Within PBEsol+D3, NaLiS2 [P3m1] ((0001) in-plane biaxial strain of +1.5%) is found to have an electron effective mass of 0.59 m_0. Within GGA-PBEsol, cubic Cs3AlF6 ([111] axis strained uniaxially by +2%) is found to have an electron effective mass of 0.43 m_0. Within GGA-PBE, a 2D sheet of AlPN2 (biaxial in-plane strain ε = -0.8%) is found to have an electron effective mass of 0.31 m_0. Within mBJ, Pb2HfSnO6 [I4mm] is found to have an electron effective mass of 0.37 m_0.